First-principles data

Q: What does r²SCAN+rVV10 give for HfCp2Cl2 adsorbed on hydroxylated anatase TiO2(001), with 4.7 terminal OH per nm² (coverage 0.78 per nm², intact) (remark: the real surface's reconstruction is left out)?
A: The shortest hydrogen bond (O-H···Cl, from the surface's H to the acceptor) is 2.11 Å, the largest change in Hf-Cl bond length on adsorption is 0.077 Å, the largest change in Hf-C bond length on adsorption is -0.067 Å and the largest change in C-C bond length on adsorption is 0.015 Å.